DFT results

compound & space group & functional & remark & energy of mixing from Sr2CoPdN and Ba2CoPdN in the P4/mmm structure [meV/atom] \\
\hline
Ba1 Co1 N1 Pd1 Sr1 & Imma & DFT-PBEsol & doubtful: the cell and its end members may not have kept one structure & 12.98 \\